Calculated properties

We ran r²SCAN+rVV10 on the reaction Ge-S + HCl → Ge-Cl + H-S of one molecule with one Ge-S bond in amorphous phase of GeS2 (in the activated complex for reaction at Ge in 4-fold S coordination, cleaving a typical 2.22 Å bond to S that links 2 Ge at an angle of 106°) (remark: a learned potential made the glass) and found that its q_Bader(attacked Ge) is 1.40 e, its Bader charge q(S) of the leaving atom is -0.50 e, its net Bader charge on the reacting molecule's Cl is -0.61 e and its transferred-H Bader charge is 0.26 e.
We ran r²SCAN+rVV10 on the reaction Ge-O + NH3 → Ge-NH2 + H-O of one molecule with one Ge-O bond in amorphous phase of GeO2 (at one 1.76 Å bond picked as typical, with the attacked Ge bonded to O at 1.74, O at 1.75, O at 1.76 and O at 1.77 Å, and the leaving O to 2 Ge at an angle of 126° to the bond, in the product) (remark: a learned potential made the glass; other bonds change too; the attacked bond doesn't fully break) and found that its q_Bader(attacked Ge) is 2.50 e, its Bader charge q(O) of the leaving atom is -1.29 e, its net Bader charge on the reacting molecule's N is -1.38 e and its transferred-H Bader charge is 0.68 e.
We ran r²SCAN+rVV10 on the reaction Ge-Ge + NH3 → Ge-NH2 + H-Ge of one molecule with one Ge-Ge bond in amorphous phase of GeSe (at one 2.6 Å bond picked as typical, with the attacked Ge bonded to 3 Se and 1 Ge, and the leaving Ge to 2 Se and 1 Ge at angles of 94° and 103° to the bond, with the molecule beside it, before it reacts) (remark: a learned potential made the glass; other bonds change too) and found that its q_Bader(attacked Ge) is 0.64 e, its Bader charge q(Ge) of the leaving atom is 0.49 e, its net Bader charge on the reacting molecule's N is -1.24 e and its transferred-H Bader charge is 0.42 e.